DFT results

Q: What does r2SCAN give for the (211) surface of La7YAl8O24 (Pm-3m) (remark: may be polar)?
A: The surface energy γ is 1.89 J m-2.

Task: estimate the r2SCAN result for the (010) surface of Ca3Ti2O7 (Cmc21) (remark: perhaps lowered by a distortion).
Answer: surface energy γ 0.96 J m-2

Q: What does r2SCAN give for a (11-24)-oriented surface of hexagonal InHo2 (No. 194) (remark: perhaps lowered by a distortion)?
A: The surface energy γ is 1.09 J m-2.

Task: estimate the r2SCAN result for a (150)-oriented surface of orthorhombic Ru2YSi (No. 63).
Answer: surface energy γ 1.72 J m-2